First-principles data

| formula | space group | functional | result |
|---|---|---|---|
| hexagonal Y<sub>3</sub>Ge<sub>3</sub>Si<sub>2</sub> | P-62m | r²SCAN | unscreened plasma energy of free electrons 3.56 eV; lowest plasmon 15.72 eV; sunlight absorbed by an opaque piece 43 %; daylight through a 10 nm film 18 %; width of hyperbolic range 0.00 eV; mean interband ε2 from 800 to 2500 nm 29 |
| orthorhombic ZrNiAl<sub>2</sub> | Cmcm | r²SCAN | unscreened plasma energy of free electrons 3.44 eV; least unscreened plasma energy over polarisations 3.20 eV; lowest plasmon 17.05 eV; plasmonic quality −ε1/ε2 at 633 nm 0.00; sunlight absorbed by an opaque piece 46 %; daylight through a 10 nm film 24 % |
| SnBi3 | Pmmn | r²SCAN+rVV10 | unscreened plasma energy of free electrons 6.33 eV; least unscreened plasma energy over polarisations 3.94 eV; lowest plasmon 5.05 eV; plasmonic quality −ε1/ε2 at 633 nm 0.83; sunlight absorbed by an opaque piece 21 %; daylight through a 10 nm film 13 % |
| tetragonal LuRh<sub>4</sub>B<sub>4</sub> | P4<sub>2</sub>/nmc | r²SCAN | unscreened plasma energy of free electrons 3.76 eV; plasmonic quality −ε1/ε2 at 633 nm 0.02; sunlight absorbed by an opaque piece 44 %; daylight through a 10 nm film 24 %; mean interband ε2 from 800 to 2500 nm 32 |